interstitial B at the Σ5 (310)[001] symmetric tilt grain boundary in CsCl-type NiAl, one B atom per 0.52 nm² of boundary, pulled along its normal at 0 K with the lateral lattice held, 112-site bicrystal 5.7 Å across at its narrowest with boundaries 13 Å apart, strain counted from the clean bicrystal's length by r²SCAN -> distance between the Ni-Ni neighbours that the load stretches most (at 0% strain) 2.73 Å, radius of the largest void, to the nearest nucleus (at 0% strain) 2.1 Å